We ran GGA-PBEsol on Y4NO3 (Pm-3m) and found that its calculated band gap is 0.0 eV.

We ran r²SCAN+D3(BJ) on AuFeIBr3 (P1, triclinic) and found that its heat of formation is -0.6 eV/atom.

We ran mBEEF on zeta-Ta4C3 (R-3m, rhombohedral) and found that its electronic density of states near the Fermi level (within about 0.2 eV) is 0.226 states/eV per atom.

When Mg2Pd (Fm-3m, cubic) is calculated with r²SCAN, the mean atomic volume is 20 Å³/atom.

When Ba2Au2Zn (C2/m) (-0.8% biaxial strain in the (001) plane) is calculated with r²SCAN, the electronic density of states near the Fermi level (within about 0.2 eV) is 0.642 states/eV per atom, the energy difference ΔE with respect to the unstrained lattice is 0.435 meV per atom and the average in-plane stress (tensile positive) is -0.295 GPa.

We ran r²SCAN on ZrTi2GeO8 (Cm, monoclinic) (under an applied pressure of 2.5 GPa) and found that its electron effective mass m* is 1.17 mₑ.

When Ni3In2Te2 (C2/m, monoclinic) ((100)-plane biaxial strain: +1.5%) is calculated with r²SCAN, the lattice parameter a is 12.19 Å, the length of lattice vector b is 4.011 Å, the lattice constant c is 6.506 Å, the density is 7.968 g/cm³, the mean NN distance is 2.556 Å and the minimum first-shell coordination distance d_min of In is 2.677 Å.

When PtPdGeSi (Pm, monoclinic) (-1% [001] uniaxial strain) is calculated with r²SCAN, the calculated band gap is 0.0 eV.